DFT results

| Compound | System | Functional | Remark | Result |
|---|---|---|---|---|
| cyclo[CH(CH2CH3)CH2CH2CH2CH2]* → cyclo[C(CH2CH3)CH2CH2CH2CH2]* + H* on Ni-terminated δ-Ni2Si(100) (axes b < a < c) | - | rev-vdW-DF2 | not checked against measurements | ΔEr (each adsorbed species calculated separately) 0.36 eV |
| Si0.5Ge0.5(100)-p(2×2) (bare surface, buckled dimers) | Si2H6 adsorbed, at a gas pressure of 10 Pa, in a 1.22 nm² simulation cell | transition-state theory on optB88-vdW//r²SCAN+rVV10 | not checked against measurements; one random arrangement of the alloy | log10(equilibrium coverage) of the molecularly adsorbed species at 250 °C, as a fraction of sites and with reactions neglected -6.3 |
| the gas-phase dissociation InMe(SH)⁻ → In(SH) + CH3⁻ | - | ωB97M-V//ωB97X-D3(BJ) | not checked against measurements | D(0 K) 2.71 eV |
| aqueous cleavage of the Si-N bond of Si(SiH3)(NH2)2-NHSiH3 (a cluster model of silicon-rich nitride) by water (helped by H3PO4) | 1 M etchant, 3 more waters treated explicitly, associative channel | r²SCAN-D4/SMD//B3LYP-D4 | this method missed its lab check; probably overstates the barrier, as another protonated group would leave first; ωB97M-V's Si-N barriers are far below those from measured etch rates | Gibbs free energy barrier at 25 °C (largest rise from the reactants or any preceding minimum, including off-path minima) 46.4 kJ/mol; lg(k/s⁻¹) per bond from Eyring theory at 25 °C and c(etchant) = 1 mol/L 4.7 |
| gas-phase dissociation NiCl2(SMe2) → NiCl(SMe2) + Cl | - | r²SCAN-D4//ωB97X-D3(BJ) | not checked against measurements | ΔE_diss(0 K) 3.44 eV |
| gas-phase dissociation MoO(Me-amd)2 → MoO(Me-amd) + Me-amd | Me-amd: N,N'-dimethylacetamidinato | PBE0-D3(BJ)//ωB97X-D3(BJ) | not checked against measurements | ΔE_diss(0 K) 4.49 eV |
| WO2Cl2 + HI → WO(OH)Cl2I (addition, gas phase) | - | r²SCAN-D4//ωB97X-D3(BJ) | not checked against measurements | ΔrH(298 K) -31.6 kJ/mol |
| siloxane-bridged (0001) surface of α-quartz SiO2, initially bare, after substitution of 2 Cl for each of 7.0 O atoms per nm² | reaction O(surface) + 2 HCl(g) → 2 Cl(surface) + H2O(g), 1.44 nm² surface cell | (RPA+rSE)@PBEsol//r²SCAN+rVV10 | not checked against measurements; a rebuilt layer, which a real surface needn't reach | mean ΔE_rxn from zero up to this coverage 0.23 eV |
| a-In–Ga–Zn–O with cation ratio In:Ga:Zn = 2:1:3 | O atom (bonded to 1 Ga and 3 Zn; 3.09 Å from the defect) at an O vacancy (charge 0; the missing O was bonded to 2 In, 1 Ga and 1 Zn; nearest metals Ga at 1.7 Å, In at 2.1 Å, In at 2.4 Å, Zn at 2.7 Å and Zn at 2.9 Å) | r²SCAN | not checked against measurements; a learned potential made the glass; it may ionize in a larger cell; with the core hole its sign may differ | initial-state O 1s core-level shift (CLS) from the mean O binding energy in the defect-free film -0.20 eV; initial-state oxygen 1s core-electron binding energy minus that of the same atom without the defect 0.03 eV |
| wurtzite AlN with In on 8.33% of the cation sites, with the dopants filling adjacent basal planes in turn | stress-free, Al44In4N48 cell | r²SCAN | - | static dielectric constant perpendicular to c at fixed strain 8.12; c-axis static dielectric constant, strain-clamped 9.43 |
| shandite-type Rh3S2Tl2 | structure optimized with r2SCAN | LAK + Boltzmann transport with a constant relaxation time | the same calculation in r2SCAN missed its lab check on Hall coefficients for a constant mean free path | low-field ordinary Hall constant at 295 K for a field applied along the a direction (positive if hole-like) 3.35 ×10⁻¹⁰ m³/C; low-field ordinary Hall coefficient RH at 295 K for B ∥ c 10.2 ×10⁻¹⁰ m³/C; low-field ordinary Hall constant at 295 K, averaged over field directions (positive if hole-like) 5.65 ×10⁻¹⁰ m³/C |
| wurtzite AlN doped with 4.17% B on the cation sites | (0001) film, equibiaxial strain -1%, one SQS realization (Al46B2N48), single polarization domain | r²SCAN | the same calculation in r2SCAN+rVV10 missed its lab check | effective thin-film piezoelectric coefficient d33,f (substrate-clamped, along the surface normal) 2.92 pm/V |
| clean copper (111) surface | reaction FC6H4NH2 → C6H5FN* + H* (by N-H scission), 0.88 nm² supercell | r²SCAN+rVV10 | not checked against measurements | ΔE, separated reactants → adsorbed products, annealed surface -0.79 eV |
| formation of Pt(SiClF2)Cl(CO)2 from PtCl2(CO)2 and SiF2 via gas-phase insertion | - | CCSD(T)//ωB97X-D3(BJ) | the same calculation in ωB97M-V missed its lab check on activation energies; a lower saddle may exist; its basis overbinds saddles with such heavy atoms, so the barrier is probably too low | Δ‡H at 298 K (singlet PES, referenced to separated reactants) -5.0 kJ/mol |
| the reaction BF2* → BF* + F* on Ir(211) | - | harmonic transition-state theory on optB88-vdW//rev-vdW-DF2 | the same calculation in rev-vdW-DF2 missed its lab check on barriers | log10 of the forward rate constant in s⁻¹ at 200 °C 2.8; log10 of the forward rate constant in s⁻¹ at 300 °C 4.4; log10 of the forward rate constant in s⁻¹ at 400 °C 5.5; log10 kb (s⁻¹ per site, unit coverages) at 300 °C 6.4 |
| amorphous InGaZnO4 (cooled at 270 K/ps) | Zn atom (bonded to 4 O; 3.28 Å from the defect) at an O vacancy (charge +2; the missing O was bonded to 1 In, 1 Ga and 1 Zn; nearest metals In at 2.6 Å, Zn at 2.7 Å, Zn at 2.8 Å, Ga at 2.9 Å and In at 3.1 Å) | LAK on r²SCAN geometries | such values missed their lab check; a learned potential made the glass; includes a lasting rearrangement of the glass | ⁶⁷Zn quadrupole coupling C_Q (eQV_zz/h) 33.6 MHz |